Computed values

1. Tl<sub>2</sub>PdClBr<sub>3</sub>(010) [Amm2], slab thickness = 15.2 Å: optB88-vdW (remark: doubtful: it includes the strain energy of another functional's geometry) E<sub>surf</sub> 0.30 J m⁻²
2. RuNiSi(001) [Pnma], slab thickness = 10.4 Å: MACE-MPA-0 (machine-learned potential) E<sub>surf</sub> 2.64 J m⁻²